Re (space group P63/mmc), Cr on Re's site at the I2 stacking fault on (0001) by DFT (r2SCAN) (remark: not checked against measurements) => segregation energy (on the site nearest the fault plane, negative if bound) -0.144 eV
ZnS (space group F-43m), Na on Zn's site at the intrinsic stacking fault on (111), charge -1 by DFT (r2SCAN) (remark: not checked against measurements) => segregation energy (on the site nearest the fault plane, negative if bound, from the side of the polar fault on which the guest's energy is lower) -0.038 eV
Mo at one outermost-plane N site of the N-terminated ε-TaN(10-11) slab, off-site relaxation of Mo by r²SCAN+rVV10 on rescaled rev-vdW-DF2 geometries (remark: the same calculation in rev-vdW-DF2 missed its lab check on pure metals; reference state: metastable, as a structure with a displaced host atom lies over 1 eV lower) => segregation energy (from the like site 4.8 Å deep, negative if this site is favored) -5.40 eV